## CaZn$_{7}$Ni$_{8}$O$_{16}$ (R-3m), temperature: 300
r2SCAN+U results
Γ$_{4ph}$/Γ$_{total}$ of heat-carrying phonons at room temperature (r2SCAN+U, BTE): 11.1 %
phonon mean free path at 50% cumulative lattice thermal conductivity at room temperature (BTE, r2SCAN+U): 38.3 nm